With vdW-DF3-opt1, we obtain for a sheet of In2PbF4 (space group I4/mmm) (2 layers) an ionization potential of 4.97 eV.